## B27 titanium monosilicide, point defect $\mathrm{P_{i}}$
r²SCAN results
binding energy of an extra phosphorus atom to the host lattice: -2.82 eV
partial atomic volume of a single added P atom: 16.5 Å3
M$_{tot}$(host cell + one P atom) − M$_{tot}$(host cell): 0.00 μ_B

## Co$_{10}$GaB$_3$ (Fm-3m), point defect $\mathrm{P_{i}}$
r²SCAN results
binding energy of an extra phosphorus atom to the host lattice: 0.79 eV
partial atomic volume of a single added P atom: 4.3 Å3
M$_{tot}$(host cell + one P atom) − M$_{tot}$(host cell): 0.28 μ_B

## Ni$_3$Si$_2$ (Cmcm), point defect $\mathrm{P_{i}}$
r²SCAN results
remark: with the framework broken
binding energy of an extra phosphorus atom to the host lattice: -1.65 eV

## Ti5Al2C3 (R-3m), interstitial P
r²SCAN results
binding energy of an extra phosphorus atom to the host lattice: 0.39 eV
partial atomic volume of a single added P atom: 3.8 Å3
M$_{tot}$(host cell + one P atom) − M$_{tot}$(host cell): 0.00 μ_B

## SrNb$_4$O$_6$ (P4/mmm), point defect $\mathrm{P_{i}}$
r²SCAN results
remark: with one O atom pushed out of its site
binding energy of an extra phosphorus atom to the host lattice: -2.17 eV
partial atomic volume of a single added P atom: 19.6 Å3

## Zr$_6$As$_2$O (C2/m), point defect $\mathrm{P_{i}}$
r²SCAN results
binding energy of an extra phosphorus atom to the host lattice: 2.20 eV
partial atomic volume of a single added P atom: 17.7 Å3
M$_{tot}$(host cell + one P atom) − M$_{tot}$(host cell): 0.00 μ_B

## Fe$_6$CoSi (P4/mmm), point defect $\mathrm{P_{i}}$
r²SCAN results
binding energy of an extra phosphorus atom to the host lattice: -2.60 eV
partial atomic volume of a single added P atom: 22.8 Å3
M$_{tot}$(host cell + one P atom) − M$_{tot}$(host cell): -0.14 μ_B

## Mg$_4$CdTe$_5$ (P3m1), point defect $\mathrm{P_{i}}$
r2SCAN+rVV10 results
binding energy of an extra phosphorus atom to the host lattice: -2.44 eV
partial atomic volume of a single added P atom: 16.9 Å3
M$_{tot}$(host cell + one P atom) − M$_{tot}$(host cell): 1 μ_B

## Ca2GdO3 (P-3m1), interstitial P
r²SCAN results
remark: with one O atom pushed out of its site, with the framework broken
binding energy of an extra phosphorus atom to the host lattice: -0.41 eV

## Ru2Si3 (Pbcn), interstitial P
r²SCAN results
remark: may include the filling of a band, with the framework broken
binding energy of an extra phosphorus atom to the host lattice: -3.26 eV

## zinc silicate (Pbca), point defect $\mathrm{P_{i}}$
r²SCAN results
remark: may include the filling of a band, with the framework broken
binding energy of an extra phosphorus atom to the host lattice: -4.03 eV

## Hf$_3$BN$_2$ (Immm), point defect $\mathrm{P_{i}}$
r²SCAN results
remark: with one N atom pushed out of its site, with the framework broken
binding energy of an extra phosphorus atom to the host lattice: -3.23 eV

## TiPt$_6$Ga (P4/mmm), point defect $\mathrm{P_{i}}$
r²SCAN results
remark: with the framework broken
binding energy of an extra phosphorus atom to the host lattice: -1.93 eV

## ScTi2Al5 (I4/mmm), interstitial P
r²SCAN results
remark: with the framework broken
binding energy of an extra phosphorus atom to the host lattice: -0.65 eV

## D03 Fe$_3$Co (Fm-3m), point defect $\mathrm{P_{i}}$
r²SCAN results
remark: sensitive to the k-mesh
binding energy of an extra phosphorus atom to the host lattice: -2.74 eV

## La$_3$Ni$_2$Cu$_3$ (Cmcm), point defect $\mathrm{P_{i}}$
r²SCAN results
remark: with one Cu atom pushed out of its site, with the framework broken
binding energy of an extra phosphorus atom to the host lattice: 2.16 eV

## Co3Ni2 (R-3m), interstitial P
r²SCAN results
binding energy of an extra phosphorus atom to the host lattice: -1.36 eV
partial atomic volume of a single added P atom: 18.2 Å3
M$_{tot}$(host cell + one P atom) − M$_{tot}$(host cell): -1.61 μ_B

## InZr4N3 (P63/mmc), interstitial P
GGA-PBEsol results
binding energy of an extra phosphorus atom to the host lattice: -2.20 eV
partial atomic volume of a single added P atom: 14.8 Å3
M$_{tot}$(host cell + one P atom) − M$_{tot}$(host cell): 0.00 μ_B

## TaRu7 (P-6m2), interstitial P
r²SCAN results
binding energy of an extra phosphorus atom to the host lattice: -1.33 eV
partial atomic volume of a single added P atom: 17.5 Å3
M$_{tot}$(host cell + one P atom) − M$_{tot}$(host cell): 0.00 μ_B

## Sc$_4$In$_2$O$_9$ (P-3c1), point defect $\mathrm{P_{i}}$
r²SCAN results
binding energy of an extra phosphorus atom to the host lattice: -5.45 eV
partial atomic volume of a single added P atom: 24.5 Å3
M$_{tot}$(host cell + one P atom) − M$_{tot}$(host cell): 1 μ_B

## Ta4AlC3 (P63/mmc), interstitial P
r²SCAN results
binding energy of an extra phosphorus atom to the host lattice: -1.69 eV
partial atomic volume of a single added P atom: 14.8 Å3
M$_{tot}$(host cell + one P atom) − M$_{tot}$(host cell): 0.00 μ_B

## V$_{12}$Al$_3$C$_8$ (P6$_3$/mcm), point defect $\mathrm{P_{i}}$
r²SCAN results
binding energy of an extra phosphorus atom to the host lattice: -2.21 eV
partial atomic volume of a single added P atom: 13.1 Å3
M$_{tot}$(host cell + one P atom) − M$_{tot}$(host cell): 0.00 μ_B

## ScPdPt$_6$ (P4/mmm), point defect $\mathrm{P_{i}}$
r²SCAN results
remark: sensitive to the k-mesh
binding energy of an extra phosphorus atom to the host lattice: 0.16 eV

## BiIn$_4$Te$_3$ (I4/mmm), point defect $\mathrm{P_{i}}$
r2SCAN+rVV10 results
remark: with the framework broken
binding energy of an extra phosphorus atom to the host lattice: -1.11 eV